We ran r2SCAN+rVV10 on Zr₆FeCl₁₄ (Cmce) and found that its energy above the hull (EAH) is 0.0 meV per atom, its atomization energy per atom is 4.83 eV per atom and its density is 3.40 g/cc. When SnGaZn₂Rh₄ (P4/mmm) is calculated with r2SCAN, the EFG Vzz (Sn) is 0.58 ×10²¹ V/m² and the ηQ(Sn) is 0.00. We ran r2SCAN+rVV10 on RaKCl₃ (R3̄) and found that its distance between the nearest potassium and chlorine atoms is 3.10 Å and its distance between the nearest radium and chlorine atoms is 3.12 Å. When Au₄Sc₃Ca (R3̄m) is calculated with r2SCAN, the B0 is 88 GPa. When Ru₆ZrYB₄ (Pmmm) is calculated with r2SCAN, the elastic shear modulus is 112 GPa, the E is 292 GPa, the negative ratio of transverse to axial strain is 0.31, the density is 8.95 g/cc, the K is 251 GPa and the universal elastic anisotropy (AU) is 0.15. We ran r2SCAN+rVV10 on InTl₄Br₇ (C2/m) and found that its number of electrons in occupied 6s states per Tl atom is 2.0, its occupied Tl 6s band centre relative to the VBM is -3.48 eV, its number of electrons in occupied 6p states per Tl atom is 0.8, its number of electrons in occupied 5s states per In atom is 0.9, its occupied In 5s band centre relative to the VBM is -6.20 eV and its number of electrons in occupied 5p states per In atom is 1.5. When ZnFe(PO4)2 (P21/m) is calculated with r2SCAN+U, the number of electrons in occupied 2p states per O atom is 5.0 and the centroid of the occupied O 2p PDOS (EF = 0) is -3.02 eV. We ran r2SCAN+rVV10 on C7H6AgNO2 (Pna21) and found that its EFG Vzz (Ag) is -19.2 ×10²¹ V/m², its ηQ(Ag) is 0.40, its EFG Vzz (N) is -4.67 ×10²¹ V/m², its ηQ(N) is 0.87, its N NQCC (absolute value) is 2.31 MHz and its frequency of the uppermost N NQR line is 2.23 MHz. When Sc4ZrCo5 (P4/mmm) is calculated with r2SCAN, the orbital-resolved DOS at EF for Sc 3d (eV⁻¹ per Sc atom) is 0.27, the orbital-resolved DOS at EF for Zr 4d (eV⁻¹ per Zr atom) is 0.41 and the orbital-resolved DOS at EF for Co 3d (eV⁻¹ per Co atom) is 0.16. We ran r2SCAN on Pb₃(AsO₄)₂ (trilead diarsenate) (R3̄m) and found that its number of electrons in occupied 6s states per Pb atom is 1.9, its occupied Pb 6s band centre relative to the VBM is -5.31 eV, its number of electrons in occupied 6p states per Pb atom is 0.8, its occupied Pb 6p band centre relative to the VBM is -3.42 eV, its number of electrons in occupied 4s states per As atom is 0.5 and its occupied As 4s band centre relative to the VBM is -8.36 eV. We ran r2SCAN on TaSiAs (P4/nmm) and found that its Drude plasma energy ħΩ_p is 2.75 eV, its root-mean-square Fermi velocity is 4.44 ×10⁵ m/s, its ρ·λ is 31.3 ×10⁻¹⁶ Ω m², its smallest intraband plasma frequency is 2.59 eV, its largest principal value of ωp is 3.04 eV and its product of bulk resistivity and mean free path (ρ0λ) along the optimal axis is 28.6 ×10⁻¹⁶ Ω m². When Os₂ZnSr₆O₁₂ (C2/m) is calculated with r2SCAN shifted to the HSE06 gap, the long-wavelength refractive index is 2.20, the high-frequency dielectric constant is 4.86, the n at 589 nm is 2.39, the long-wavelength refractive-index anisotropy is 0.200, the birefringence Δn at 589 nm is 0.376 and the photon energy at which the direct absorption coefficient reaches 1 μm⁻¹ is 2.88 eV.